DFT results

When a surface Zn atom (bonded to 3 O, and to N of the adsorbate; 1.7 Å below the adsorbate-free surface's top heavy atom) beside intact adsorbed N2O on clean amorphous InGaZnO4 surface (surface coverage 0.86 nm⁻²) is calculated with HSE06 ΔSCF on r²SCAN+rVV10 geometries (remark: its lab check passed, but had no case like this; one small patch, and a learned potential made the glass), the Zn 2p3/2 chemical shift referenced to the substrate's own Zn 2p3/2 line is 0.72 eV.